DFT results

* ordered ScGa0.5Al0.5O3 (Cm): B3LYP calculated max. energy gap near EF 4.940 eV, calculated energy separation between the highest filled and lowest empty states 4.940 eV
* MgZn2O3 (P3m1): MACE-MPA-0 (machine-learned potential) average volume per atom 12.4 A^3/atom
* AgAl4 (P-6m2), Pb replacing Ag, x_Pb = 16.7%: PBEsol unit-cell edge length a 2.854 Å, cell parameter along the c axis 24.19 Å, average nearest-neighbor distance at the 12-coordinate dopant site 3.181 Å, ΔV_atom/V_atom 4.503 %
* ScAl5N6 (Cm), Si replacing N (site 5 of 6), substitution level 1/18: RPBE net spin magnetic moment per cell 1 μB, maximum atom-resolved spin moment 0.371 μB
* CdAlGaS4 (I-4): PBEsol+D3(BJ) conduction-band effective mass 0.24 m_e
* Ta5TiC6 (Cmmm): PBEsol unit-cell edge length a 4.426 Å, b-axis length 13.25 Å, cell parameter along the c axis 4.428 Å
* CuAg3SO (R3m): r2SCAN directionally averaged hole effective mass (harmonic mean) 0.459 m_e, maximum zone-centre vibrational frequency of the computational cell 606.6 1/cm, Ag4SO–Cu4SO mixing energy (P-43m endmembers as reference) -21.38 meV per atom
* half-Heusler NiMnSb (F-43m), (110) surface, 6.3 Å film: PBE electron work function 4.45 eV